compound & symmetry & functional & result \\
\hline
U4Re7Si6 & Im-3m & r2SCAN meta-GGA & root-mean-square displacement of U along one axis at 298 K 0.058 Å; root-mean-square displacement of Re along one axis at 298 K 0.052 Å; root-mean-square displacement of Si along one axis at 298 K 0.063 Å \\
CrF2 & P21/c & r²SCAN+U & root-mean-square displacement of Cr along one axis at 298 K 0.099 Å; root-mean-square displacement of F along one axis at 298 K 0.130 Å \\
BaLa2Sc2O7 & P42/mnm & r2SCAN meta-GGA & root-mean-square displacement of Ba along one axis at 298 K 0.085 Å; root-mean-square displacement of La along one axis at 298 K 0.069 Å; root-mean-square displacement of Sc along one axis at 298 K 0.063 Å; root-mean-square displacement of O along one axis at 298 K 0.090 Å \\
Ba3Co(CN)3 & P63/m & r2SCAN meta-GGA & root-mean-square displacement of Ba along one axis at 298 K 0.106 Å; root-mean-square displacement of Co along one axis at 298 K 0.094 Å; root-mean-square displacement of C along one axis at 298 K 0.099 Å; root-mean-square displacement of N along one axis at 298 K 0.126 Å \\
NiCr2GeO6 & R3 & r²SCAN+U & root-mean-square displacement of Ni along one axis at 298 K 0.060 Å; root-mean-square displacement of Cr along one axis at 298 K 0.052 Å; root-mean-square displacement of Ge along one axis at 298 K 0.052 Å; root-mean-square displacement of O along one axis at 298 K 0.063 Å \\
La3PdO6 & R-3 & r2SCAN meta-GGA & root-mean-square displacement of La along one axis at 298 K 0.071 Å; root-mean-square displacement of Pd along one axis at 298 K 0.064 Å; root-mean-square displacement of O along one axis at 298 K 0.087 Å \\
TiCrAs & P-62m & r2SCAN meta-GGA & root-mean-square displacement of Ti along one axis at 298 K 0.073 Å; root-mean-square displacement of Cr along one axis at 298 K 0.075 Å; root-mean-square displacement of As along one axis at 298 K 0.070 Å \\
Sr4CoTaO8 & Cmmm & r²SCAN+U & root-mean-square displacement of Sr along one axis at 298 K 0.076 Å; root-mean-square displacement of Co along one axis at 298 K 0.052 Å; root-mean-square displacement of Ta along one axis at 298 K 0.052 Å; root-mean-square displacement of O along one axis at 298 K 0.081 Å \\